| crystal | symmetry | system | functional | remark | result |
|---|---|---|---|---|---|
| 2H-MoSe₂ | - | interstitial Fe atom | HSE | a lower state may be missing; this method missed its lab check on levels | zero phonon line (electron capture at charge +2) 0.94 eV; relaxation energy (electron capture at charge +2) 0.02 eV; emission peak if radiative (electron capture at charge +2) 0.92 eV; emission width at 300 K (electron capture at charge +2) 0.07 eV |
| Mo(110), with half a layer of O in threefold hollows (2×1) | - | band of the antisymmetric N-H stretch of weakly hydrogen-bonded NH2 bonded to two Mo (one mode per cell) at the reacting site after the step NH3 → NH2* + H* (NH3 dissociates at a bond to H), 1.1 nm² cell | GGA-PBEsol | such values missed their lab check in r2SCAN+rVV10; the product may have lower forms | harmonic wavenumber 3381 cm-1 |
| amorphous gallium zinc oxide with an atomic Ga:Zn ratio of 2:1 | - | O atom (bonded to 2 Ga; to 2 Ga and 1 Zn without the defect; 1.68 Å from the defect) at interstitial H (charge +1; as a hydroxyl; nearest metals Ga at 2.3 Å, Ga at 2.4 Å, Ga at 2.6 Å, Ga at 3.3 Å and Ga at 3.3 Å) | r²SCAN | such values missed their lab check; a learned potential made the glass | quadrupole coupling C_Q of ¹⁷O -4.94 MHz; field-gradient asymmetry η 0.84 |
| rutile SnO₂(110) hydroxylated to 4.7 terminal OH and 4.7 bridging OH per nm² | - | surface O atom (bonded to H and Sn, and to In of the adsorbate; 0.1 Å above the adsorbate-free surface's top heavy atom; one of 2 alike) beside the adsorbed product of the step O-H* + O-InMe2* → (O)2InMe* + CH4 (earlier: InMe3 binds at O-H and loses Me as CH4), coverage 0.78 per nm² | r2SCAN on r2SCAN+rVV10 geometries | the product may have lower forms | Bader charge of O (ground state) -1.28 e; Bader charge of O (with the core hole, counting its charge) -0.80 e; range of the initial-state O 1s shifts over the like atoms (highest less lowest) 0.21 eV |
| amorphous gallium zinc oxide with an atomic Ga:Zn ratio of 5:1 | - | Ga atom (neighbours O at 1.90, 1.92, 1.94 and 2.05 Å; H at 1.60 Å; nearest metal Ga at 2.80 Å; 1.6 Å from the defect) at two interstitial H from a split H2 (charge 0; as one H on metal and a hydroxyl; the metals nearest to either H are Ga at 1.6 Å, Ga at 2.4 Å, Ga at 2.5 Å, Zn at 2.8 Å and Ga at 3.0 Å) | r²SCAN | such values missed their lab check; a learned potential made the glass | quadrupole coupling C_Q of ⁷¹Ga 20.0 MHz; field-gradient asymmetry η 0.62 |
| β-Si3N4(0001) with 6.0 NH2 and 6.0 NH per nm² | - | one impact of a neutral 25 eV Ar atom, incident along the normal, aimed at a point 0.1 Å from the highest Si atom, on a line that passes 0.52 Å from H 0.9 Å above the top and 0.98 Å from N at the top, slab at 0 K | r2SCAN molecular dynamics | not checked against measurements; one trajectory, not a mean | number of the slab's bonds left broken (between the atoms that remain, after relaxing) 2; number of new bonds in the slab (between the atoms that remain, after relaxing) 2 |
| Si | - | As-N pair (As_Si–Nᵢ), net spin 0 μB at charge +2 and 1 μB at charge +1 | HISS | one charge is never the lowest (negative U); the pair isn't bound at some charges; other motions may carry the capture; such barriers missed their lab check, and real ones can be far lower | Marcus capture barrier (electron capture at charge +2) 1.52 eV |
| reactant complex of the gas-phase oxidative addition NbHCp2 + Si2H6 → NbH(SiH3)2Cp2 | - | triplet | r2SCAN-D4//ωB97X-D3(BJ) | not checked against measurements | enthalpy at 298 K relative to the separated reactants -9.0 kJ/mol |
| C vacancy with added 4 H near the interface of SiO2 on the polar faces of 4H-SiC | - | 3.8 Å into the 4H-SiC from interface 1, the Si face, (0001), of 4H-SiC against SiO2 | r²SCAN | one site in one model; not checked against measurements | binding energy (positive if bound) relative to 4 separate atoms of interstitial H 7.0 Å into the 4H-SiC (Fermi level at the VBM of 4H-SiC) 2.80 eV; binding energy (positive if bound) relative to 4 separate atoms of interstitial H 7.0 Å into the 4H-SiC (Fermi level at mid-gap of 4H-SiC) 9.93 eV; binding energy (positive if bound) relative to 4 separate atoms of interstitial H 7.0 Å into the 4H-SiC (Fermi level at the CBM of 4H-SiC) 4.58 eV |
| clean AlN(101̄0) surface | - | ordered monolayer of the thiol C11H24OS (R-SH → RS* + H*, R = 11-hydroxyundecyl, H* on a surface anion) | optB88-vdW on rev-vdW-DF2 geometries | not checked against measurements; a small difference, which magnifies errors | reaction energy per added molecule (on going from 2.59 to 3.24 per nm², negative if favourable) -4.2 eV; reaction energy per added molecule (on going from 3.24 to 4.32 per nm², negative if favourable) -4.6 eV |
| HfC | Fm-3m | Ag migration by the interstitial mechanism | RPBE on r2SCAN geometries | not checked against measurements | migration barrier (in all three dimensions) 2.51 eV; solution energy at the highest saddle (against bulk Ag) 10.66 eV; energy of the true interstitial above the lowest form, where it takes a host atom's site 1.52 eV; migration barrier as a true interstitial, never resting on a host atom's site 1.00 eV |
| Hf₀.₂₅Zr₀.₇₅O₂ in the tetragonal P42/nmc structure with La replacing 6.25% of the cations, charge-balanced by vacancies on 1.56% of the O sites | - | stress-free, one quasi-random Zr23Hf7La2O63 cell | r2SCAN+rVV10 | this method missed its lab check | energy relative to the polar Pca21 phase 10.9 meV per formula unit |